Calculated properties

Q: What does r2SCAN+rVV10 give for the band of the symmetric Si-C stretch of CH3 bonded to Si (mixed with the symmetric Si-O stretch of O bonded to two Si; one mode per cell) at the reacting site before the step O-SiMe3* + Al2Me6 → O-Al2Me5* + SiMe4 (earlier: SiMe3(NMe2) binds at O-H and loses NMe2 as HNMe2) on α-cristobalite SiO$_{2}$(101) with a single-silanol density of 4.9 nm⁻² (cell area 1.6 nm²) (remark: less sure, as it couples to atoms that were held)?
A: The relative contribution of the named vibration to the band is 71 %.

Task: estimate the r2SCAN+rVV10 result for the band of the bend of OH bonded to two Hf (mixed with the bend of OH bonded to three Hf; the 4th highest in wavenumber of 4 such; one mode per cell) at the reacting site after the step O-H* + HfCl4 → O-HfCl3* + HCl on hydroxylated (001)-oriented monoclinic HfO$_{2}$ surface with 7.6 × 10¹⁴ bridging OH/cm² (cell area 1.1 nm²) (remark: the product may have lower forms; less sure, as it couples to atoms that were held).
Answer: relative contribution of the named vibration to the band 45 %

Task: estimate the r2SCAN+rVV10 result for the band of the antisymmetric deformation of CH3 bonded to Si (mixed with the antisymmetric deformation of CH3 bonded to N; 7 modes per cell) at the reacting site after the step SiMe3(NMe2) → SiMe3* + NMe2* on bare monoclinic ZrO$_{2}$ ($\bar{1}$11) slab (cell area 1.3 nm²) (remark: the product may have lower forms).
Answer: relative contribution of the named vibration to the band 79 %

Q: What does r2SCAN+rVV10 give for the band of the umbrella of CH3 bonded to C (mixed with the wag of CH2 bonded to C and N; one mode per cell) at the reacting site after the step N-Hf(NH2)(NEtMe)2* + NH3 → N-Hf(NH2)2(NEtMe)* + HNEtMe (earlier: Hf(NEtMe)4 binds at N-H and loses NEtMe as HNEtMe, then NH3 replaces the grafted group's NEtMe with NH2, releasing HNEtMe) on β-phase Si$_{3}$N$_{4}$ (0001) surface with areal densities of 6.0 NH$_{2}$/nm² and 6.0 NH/nm² (cell area 1.5 nm²) (remark: the product may have lower forms)?
A: The relative contribution of the named vibration to the band is 55 %.

Task: estimate the r2SCAN+rVV10 result for the band of the rock of CH3 bonded to C (mixed with the C-C stretch of CH3 bonded to C; the 3rd highest in wavenumber of 4 such; 2 modes per cell) at the reacting site before the step O-AlMe(OiPr)* + H2O → O-Al(OH)(OiPr)* + CH4 (earlier: AlMe2(OiPr) monomer binds at O-H and loses Me as CH4) on amorphous InGaZnO$_{4}$ slab bearing 6.9 OH per square nanometer of surface (cell area 1.2 nm²) (remark: one small patch, and a learned potential made the glass).
Answer: relative contribution of the named vibration to the band 71 %

Q: What does r2SCAN+rVV10 give for the band of the bend of CH bonded to two C and two Mo (mixed with the C-C stretch of CH bonded to two C and two Mo; C-C stretch of CH bonded to two C and Mo; the 2nd highest in wavenumber of 7 such; one mode per cell) at the reacting site before the step C5H5* → C5H4* + H* (earlier: Cp is adsorbed alone) on bare Mo(110) (1.1 nm² cell)?
A: The relative contribution of the named vibration to the band is 52 %.

Task: estimate the r2SCAN+rVV10 result for the band of the bend of CH bonded to two C and Hf (mixed with the C-C stretch of CH bonded to two C and Hf; the highest in wavenumber of 6 such; one mode per cell) at the reacting site after the step Si-H* + Hf(MeCp)2Me(OMe) → Si-Hf(MeCp)2(OMe)* + CH4 on H-terminated Si(100)-(2×1) (one H per dimer atom) (cell area 1.2 nm²) (remark: the product may have lower forms).
Answer: relative contribution of the named vibration to the band 48 %

Q: What does r2SCAN+rVV10 give for the band of the C-C stretch of CH3 bonded to C (mixed with the rock of CH3 bonded to C; skeletal bend at S bonded to C and three Co; one mode per cell) at the reacting site after the step EtSH → SEt* + H* (EtSH dissociates at a bond to H) on bare Co(0001) (0.8 nm² cell) (remark: the product may have lower forms)?
A: The relative contribution of the named vibration to the band is 61 %.

Task: estimate the r2SCAN+rVV10 result for the band of the twist of CH2 bonded to C and three Ru (one mode per cell) at the reacting site before the step ZnEt* → Zn* + Et* (earlier: ZnEt2 dissociates at its bond to Et) on uncovered (0001) face of ruthenium (cell area 1.0 nm²).
Answer: relative contribution of the named vibration to the band 76 %

Task: estimate the r2SCAN+rVV10 result for the band of the skeletal bend at N bonded to two C and two Cu (mixed with the rock of CH3 bonded to N; the higher in wavenumber of 2 such; one mode per cell) at the reacting site after the step SiMe3(NMe2) → SiMe3* + NMe2* on uncovered (111) face of copper (cell area 0.9 nm²) (remark: the product may have lower forms).
Answer: relative contribution of the named vibration to the band 51 %